Calculated properties

CuNi₃ (R3̄m, no. 166), (112̄0) face, 7.4 Å thick layer by WC -> computed E_gap 0.00 eV
Sn₃Pt₂ (R3̄c, no. 167), (101̄1) face, 11.1 Å thick layer by mBEEF -> computed E_gap 0.00 eV
ordered Ba₀.₇₅Sr₀.₂₅RhCoSn₂ (I4mm, no. 107) by HISS -> computed E_gap 0.00 eV
MoTi₂Sb (P4/mmm, no. 123), (110) face, 9.6 Å thick layer by optB88-vdW -> computed E_gap 0.00 eV
Al₂NP (P1, no. 1) by PBEsol+D3(BJ) (remark: doubtful: the gap is so narrow that the bands may be crossed or inverted) -> computed E_gap 0.08 eV
BaMgGa3 (I-4m2), (100) surface, 13.5 Å film by HISS -> computed E_gap 0.00 eV
LaLi₂NaP₂ (P3̄m1, no. 164), (112̄0) face, 6.4 Å thick layer by optB88-vdW -> computed E_gap 0.76 eV
ZnRbP (P6̄m2, no. 187), (112̄0) face, 8.1 Å thick layer by HSE06 -> computed E_gap 1.89 eV
GaHg₂NaO₄ (I4̄2m, no. 121) by TASK -> computed E_gap 0.96 eV
GaZn₂Ca₃ (P3̄m1, no. 164), (112̄0) face, 7.7 Å thick layer by WC -> computed E_gap 0.00 eV
AlAg₂Mn₂S₆ (C2/m, no. 12), (010) face, 5.1 Å thick layer by LDA -> computed E_gap 0.00 eV
VTiC (I4̄m2, no. 119), (100) face, 8.2 Å thick layer by HSE06 -> computed E_gap 0.00 eV